compound; space group; case; method; result
Al5Ti4Ir; No. 123; -; HISS; "C33 200.7 GPa; C44 133.8 GPa; Poisson's ratio (Voigt–Reuss–Hill average) 0.212; polycrystalline longitudinal elastic wave velocity vl 7.017 km s⁻¹; vt (polycrystal) 4.244 km s⁻¹; Debye temperature derived from elastic moduli 559.5 K"
MgSn4Se5; I4/m; -; SOGGA; mean atomic volume 25 A^3/atom
CdZn2CuSc3Si2; No. 38; -; DFT-r2SCAN; mean atomic volume 17 A^3/atom
Al4B2N2As3P; P1; at 10 GPa; DFT-r2SCAN; mean atomic volume 14 A^3/atom